Computed values

crystal  space group  case  theory  remark  result
LiGaS2  I-42d  -  PET-MAD-S 1.6 (machine-learned potential)  -  minimum optical phonon frequency ω_min at the Γ point (imaginary modes negative) 120.2 cm-1
Ti3C2N  P-3m1  -  OFR2  -  DOS within ~0.2 eV of EF 0.233 states/eV per atom
W-Ru-Ir-Cu compound WRuIrCu  Pmmm  -  SevenNet-0 (machine-learned potential)  -  minimum optical phonon frequency ω_min at the Γ point (imaginary modes negative) 55.72 cm-1
Re5Ga  Cmmm  on the lattice of Mn5Ga  LDA  -  DOS within ~0.2 eV of EF 0.601 states/eV per atom
TaNbCTe2  C2/m  -  rVV10  -  volume per atom 20.7 Å³ per atom
manganese gallium germanide (MnGaGe)  P4/nmm  (100) in-plane biaxial strain of -2.4%  r²SCAN  -  minimum optical phonon frequency ω_min at the Γ point (imaginary modes negative) 90.27 cm-1
HfCu4Pt  F-43m  -  HSE06  -  formation energy -0.42 eV/atom
barium antimonide (Ba2Sb)  I4/mmm  -  PBEsol  -  DOS within ~0.2 eV of EF 0.725 states/eV per atom
scandium zirconium oxide (ScZrO)  P4/nmm  -  r²SCAN  -  ρ × λ parallel to the c axis 11.63 10⁻¹⁶ Ω m²
manganese metasilicate  Pmma  -  TASK  not the ground state  total magnetic moment per atom 1.00 μ_B/atom
Si4Ge3C  P-43m  -  HSE06  -  energy of mixing ΔE_mix (reference states: SiC and SiGe, both in space group F-43m) 291.8 meV/atom
ZrTiGe2Sb2  P4mm  -  BEEF-vdW  -  DOS within ~0.2 eV of EF 0.424 states/eV per atom